Calculated properties

Calculations on the neutral point defect Cd_i in Mg2CdZn5O8 (R3m) (48-atom host supercell, chemical potentials taken from the elemental phases) with DFT-LDA (remark: doubtful: it includes the strain energy of another functional's geometry) yield a formation energy of 2.92 eV. With rev-vdW-DF2, we obtain for the neutral point defect V_C (site 3 of 4) in Ta6MoC7 (C2/m) (42-atom host supercell, chemical potentials taken from the elemental phases) (remark: doubtful: it includes the strain energy of another functional's geometry) a formation energy of 0.66 eV.